Computed values

low-density a-InGaZnO₄ (ρ = 5.24 g/cm³), In atom (neighbours O at 2.10, 2.15, 2.20 and 2.32 Å; nearest metal Zn at 3.15 Å; 2.25 Å from the defect) with the most spin in its sphere at an O vacancy holding one H (charge 0; as H on metal; the missing O was bonded to 1 In, 1 Ga and 1 Zn; nearest metals Zn at 2.1 Å, Ga at 2.2 Å, In at 2.3 Å, Zn at 2.8 Å and In at 3.0 Å); LAK on r2SCAN geometries (remark: a learned potential made the glass; this form is never the stable one in HSE06); site-projected s spin magnetisation (PAW sphere) 0.218 electrons; p-projected spin density integrated over the atomic PAW sphere 0.088 electrons; local d spin magnetization in the PAW sphere -0.005 electrons
amorphous indium zinc oxide with an atomic In:Zn ratio of 1:1, In atom (neighbours O at 2.06, 2.09, 2.09, 2.15 and 2.20 Å; nearest metal Zn at 3.01 Å; 4.21 Å from the defect) at interstitial H (charge 0; as H on metal; nearest metals Zn at 1.7 Å, In at 2.2 Å, Zn at 2.3 Å, In at 2.6 Å and Zn at 2.9 Å); HSE06 on r2SCAN geometries (remark: a learned potential made the glass; the structure isn't a minimum in HSE06; this form is never the stable one in HSE06); site-projected s spin magnetisation (PAW sphere) -0.001 electrons; p-projected spin density integrated over the atomic PAW sphere 0.000 electrons; local d spin magnetization in the PAW sphere 0.001 electrons
non-crystalline In–Ga–Zn oxide with [In]:[Ga]:[Zn] = 5:1:6, O atom (neighbours Zn at 1.96 Å (which has 4 O), Zn at 2.13 Å (4 O), In at 2.17 Å (5 O), In at 2.30 Å (4 O); 2.91 Å from the defect) at an O vacancy holding one H (charge 0; as H on metal; the missing O was bonded to 2 In and 2 Zn; nearest metals In at 1.8 Å, In at 2.0 Å, In at 2.5 Å, Zn at 2.5 Å and Zn at 2.8 Å); HSE06 on r2SCAN geometries (remark: a learned potential made the glass; it may ionize in a larger cell; this form is never the stable one in HSE06); site-projected s spin magnetisation (PAW sphere) 0.008 electrons; p-projected spin density integrated over the atomic PAW sphere 0.049 electrons
amorphous indium gallium oxide with an atomic In:Ga ratio of 1:2, In atom (neighbours O at 2.02, 2.08, 2.15, 2.16 and 2.24 Å; nearest metal Ga at 3.35 Å; 3.83 Å from the defect) at an O vacancy (charge +1; the missing O was bonded to 1 In and 2 Ga; nearest metals Ga at 1.5 Å, Ga at 2.1 Å, In at 2.2 Å, Ga at 3.4 Å and Ga at 3.4 Å); HSE06 on r2SCAN geometries (remark: a learned potential made the glass; this form is never the stable one in HSE06); site-projected s spin magnetisation (PAW sphere) 0.000 electrons; p-projected spin density integrated over the atomic PAW sphere 0.000 electrons; local d spin magnetization in the PAW sphere 0.000 electrons